DFT results

ordered W0.5Mo0.5Te2, nanosheet, -0.75% uniaxial strain in its plane, at right angles to a shortest lattice vector | DFT (PBEsol) | calculated smallest direct gap: 1.194 eV
ordered RbO3Br0.5Cl0.5 in Cm, on the lattice of Cs2O6BrCl | PBE0@PBE | calculated smallest direct gap: 6.531 eV